Within HSE06 on r²SCAN geometries, an O atom (bonded to 1 In and 2 Ga; to 2 In and 2 Ga without the defect; 1.80 Å from the defect) at interstitial H (charge -1; as a hydroxyl; nearest metals Ga at 2.4 Å, Ga at 2.4 Å, In at 2.6 Å, In at 2.7 Å and In at 2.9 Å) in a-InGaZnO4 cooled at a rate of 3 × 10¹² K/s (remark: such values missed their lab check; a learned potential made the glass; metals trap two of the electrons, and in HSE06 such forms are almost never as stable as charge +1) is found to have a ¹⁷O NMR quadrupolar coupling parameter C_Q of 3.50 MHz.